Computed values

ilmenite-type ZnGeO3, point defect Te_Zn, substituted fraction x = 1/8
functional: GGA-PBEsol
substitution energy E_sub: 5.30 eV